HSE06-D3(BJ)//r2SCAN+rVV10 with a ωB97M-V cluster correction run on low-cristobalite SiO2(101) carrying 4.9 single silanol (≡Si–OH) sites per nm², etch step (*O)SiF3 + HCl(g) + NH3(g) → *OH + NH3(g) + SiClF3(g) (HCl breaking the last Si-O back bond, with NH3 as the proton's relay; once the site has reacted with 2 HF), 1.63 nm² slab model (remark: r2SCAN+rVV10 missed its lab check on barriers; a higher saddle may lie on the way; a proton is already shared or passed in the adsorbed state; the saddle covers only a later part of the step) finished: activation barrier (from the adsorbed state) = 1.56 eV
HSE06-D3(BJ)//r2SCAN+rVV10 with a ωB97M-V cluster correction run on Ge(111), with one H on each top Ge atom, etch step (*Ge)SiH2F + HF(g) → *GeH + SiH2F2(g) (HF breaking the last Si-Ge back bond), 1.25 nm² cell (remark: r2SCAN+rVV10 missed its lab check on barriers) finished: activation barrier (from the adsorbed state) = 1.53 eV, transition-state energy (relative to the separated reactants) = 1.26 eV, reverse barrier (from the adsorbed products) = 2.54 eV
HSE06-D3(BJ)//r2SCAN+rVV10 run on Si(100)-(2×1), with one NH2 and one H on each dimer, and every NH2 on the same side of the row, etch step (*Si)2(*SiH)Si(NH2) + HF(g) + H2O(g) → (*Si)2SiF(NH2) + *SiH2 + H2O(g) (HF breaking the Si-Si dimer bond, with H2O as the proton's relay), 1.18 nm² cell (remark: r2SCAN+rVV10 missed its lab check on barriers) finished: activation barrier (from the adsorbed state) = 2.19 eV
rev-vdW-DF2//r2SCAN+rVV10 run on β-Si3N4(0001) surface with 6.0 NH2/nm² and 6.0 NH/nm², reaction N-H* + N-Al(NH2)2* → (N)2Al(NH2)* + NH3 (condensation; following N-H* + AlMe3 → N-AlMe2* + CH4 and then N-AlMe2* + NH3 → N-AlMe(NH2)* + CH4 and then N-AlMe(NH2)* + NH3 → N-Al(NH2)2* + CH4; the grafted Al is bonded to one N and two NH2 of the surface), lateral cell size 1.50 nm² (remark: not checked against measurements) finished: activation barrier = 0.52 eV, reverse barrier (from the adsorbed products) = 0.07 eV